Calculated properties

the aqueous cleavage of the Si-N bond of SiF3-NH2 (a cluster model of silicon nitride) by HF2⁻, 3 further explicit waters, etchant at 1 mol/L, an alternative to the lowest path found, associative path / ωB97M-V/SMD//B3LYP-D4 (remark: this method missed its lab check; rough, as a constrained structure stands in for a saddle; ωB97M-V's Si-N barriers are far below those from measured etch rates) / largest free energy barrier at 25 °C measured from the reactants or any preceding minimum: 60.5 kJ mol⁻¹
breaking of the boron–oxygen bond of B(OH)F–OSi(OH)3, a molecular model of borosilicate glass, by solvent water with the aid of H3PO4, 3 additional explicit water molecules, 1 M etchant, associative pathway, not the lowest path found / ωB97M-V/C-PCM//B3LYP-D4 (remark: this method missed its lab check) / largest free energy barrier at 25 °C measured from the reactants or any preceding minimum: 66.8 kJ mol⁻¹
Si–O scission by HF2⁻(aq) at the Si(OH)2-O linkage of the ring cluster Si(OH)2O(SiH2O)2 representing strained SiO2, with 3 extra explicit water molecules and 1 M etchant, via an associative route / ωB97M-V/C-PCM//B3LYP-D4 (remark: this method missed its lab check) / largest free energy barrier at 25 °C measured from the reactants or any preceding minimum: 40.8 kJ mol⁻¹ / lg(k/s⁻¹) per bond from Eyring theory at 25 °C and c(etchant) = 1 mol/L: 5.6
Al–O hydrolysis (cluster: Al(OH)F(H2O)-OAl(OH)2(H2O), model for: Al2O3, reagent and solvent: water), hydrolysis in pure water, 3 additional explicit water molecules / ωB97M-V/C-PCM//B3LYP-D4 (remark: this method missed its lab check; the metal has fewer neighbors than in many solids, so may react far more easily than its film; the metal may hold too few waters; ωB97M-V's barriers on metals are below measured ones; forms with a further bridge, which can be much lower, were left out) / largest free energy barrier at 25 °C measured from the reactants or any preceding minimum: 37.5 kJ mol⁻¹ / per-bond log10 TST rate (rate in s⁻¹) in water alone at T = 25 °C: 6.2
aqueous cleavage of the Si-N bond of Si(NH2)3-NH2 (a cluster model of silicon nitride) by HO2⁻ (keeping its O-O bond), with 3 extra explicit water molecules and 1 M etchant, via an associative route / ωB97M-V/SMD//B3LYP-D4 (remark: this method missed its lab check; ωB97M-V's Si-N barriers are far below those from measured etch rates) / largest free energy barrier at 25 °C measured from the reactants or any preceding minimum: 49.6 kJ mol⁻¹ / lg(k/s⁻¹) per bond from Eyring theory at 25 °C and c(etchant) = 1 mol/L: 4.1 / log_10 of the second-order transition-state theory rate constant per bond in M⁻¹ s⁻¹ (25 °C, dilute limit): 4.1
rupture of the Si–N bond of Si(NH2)3-N(SiH3)2 (a model cluster for silicon nitride) by a water molecule with the aid of ethane-1,2-diamine in aqueous solution, 3 additional explicit water molecules, 1 M etchant, associative pathway, not the lowest path found / r²SCAN-D4/SMD//B3LYP-D4 (remark: this method missed its lab check; ωB97M-V's Si-N barriers are far below those from measured etch rates) / largest free energy barrier at 25 °C measured from the reactants or any preceding minimum: 87.5 kJ mol⁻¹
aqueous SiF3-OSi(OSiH3)3 + H3PO4 reaction (Si–O cleavage, SiO2 cluster model), with 3 extra explicit water molecules and 1 M etchant, via an associative route / PBE0-D3(BJ)/SMD//B3LYP-D4 (remark: this method missed its lab check) / largest free energy barrier at 25 °C measured from the reactants or any preceding minimum: 48.6 kJ mol⁻¹ / lg(k/s⁻¹) per bond from Eyring theory at 25 °C and c(etchant) = 1 mol/L: 4.3
cleavage of the Si–N bond of the silicon nitride cluster model Si(NH2)2F-NHSiH3 by H2SO4 in aqueous solution, 3 further explicit waters, etchant at 1 mol/L, its parts already together, a second alternative to the lowest path found, associative path / ωB97M-V/SMD//B3LYP-D4 (remark: this method missed its lab check; the vibrations don't confirm a saddle; ωB97M-V's Si-N barriers are far below those from measured etch rates) / largest free energy barrier at 25 °C measured from the reactants or any preceding minimum: 36.6 kJ mol⁻¹